DFT results

According to ωB97X-D3(BJ), gaseous CF2=CFCH=CH2⁻ (doublet, anion of: 1,1,2-trifluoro-1,3-butadiene) has a Hirshfeld ρ<sub>s</sub>(CH group) of 0.04, a lowest Hirshfeld spin population on one C atom that bears no H of 0.15, a highest Hirshfeld spin population on one C atom that bears no H of 0.38, a lowest integrated spin density on a single F atom (Hirshfeld partitioning) of 0.01 and a maximum Hirshfeld spin population ρ<sub>s</sub>(F) of 0.07.
According to ωB97X-D3(BJ), gaseous NHiPr (name: isopropylaminyl radical) has a Hirshfeld ρ<sub>s</sub>(CH group) of 0.09 and a Hirshfeld ρ<sub>s</sub>(NH group) of 0.85.
According to ωB97X-D3(BJ), gaseous CH2FCHF2⁺ (doublet, cation of: 1,1,2-trifluoroethane) has a Hirshfeld ρ<sub>s</sub>(CH group) of 0.30.